We ran DFT (PBE) on NbFeBa₂O₆ (Amm2) (-0.5% biaxial strain in the (001) plane) and found that its magnetization M is 0.43 μB/atom. We ran WC on KCaCO3F (P-6m2) (-1.2% biaxial strain in the (0001) plane) and found that its strain-induced change in total energy is 1.840 meV atom⁻¹ and its average in-plane stress (σxx + σyy)/2 (tensile > 0) is -1.660 GPa. When Co₃Ru₃MoTi (P4̄m2) is calculated with MACE-MPA-0 (machine-learned potential), the second-order elastic constant C44 is 126.2 GPa, the ν_VRH is 0.305, the polycrystalline longitudinal sound velocity is 6.068 km/s, the vt (polycrystal) is 3.214 km/s and the Debye temperature (elastic) is 453.2 K. We ran PBE+U on Rb3CrO3 (P213) and found that its formation enthalpy is -1.69 eV atom⁻¹. When VTiO₄ (Pnc2) (-2.4% biaxial strain in the (100) plane) is calculated with MACE-MPA-0 (machine-learned potential), the strain-induced change in total energy is 11.81 meV atom⁻¹ and the average in-plane stress (σxx + σyy)/2 (tensile > 0) is -7.747 GPa. We ran PW91 on Ti₂N₂O (Cmc2₁) and found that its electron effective mass is 0.94 m0. When ordered Mg₀.₅Zn₀.₅O (Pmc2₁) is calculated with DFT (r2SCAN), the formation enthalpy is -2.30 eV atom⁻¹. We ran hybrid DFT (HSE06) on CaY2SnS6 (P-6m2) and found that its theoretical band gap is 0.59 eV. We ran HSE06@PBE on InAlPAs (Pmm2) (-3% biaxial strain in the (001) plane) and found that its theoretical smallest direct gap is 1.873 eV. When ordered Ti₀.₇₅Zr₀.₂₅Si₂ (Cm) is calculated with DFT (PBEsol), the formation enthalpy is -0.67 eV atom⁻¹. When beta-Ge3N4 (P63/m) (started as P63) is calculated with r²SCAN+D3(BJ) (remark: doubtful: it includes the strain energy of another functional's geometry), the ΔE (vs. P63/m phase) is 0.03 meV atom⁻¹. When Mo₂W₂Se₃Te₅ (P3m1) (+2% uniaxial strain along [0001], other dimensions held) is calculated with optB88-vdW, the hole effective mass (harmonic mean over directions) is 0.744 m0.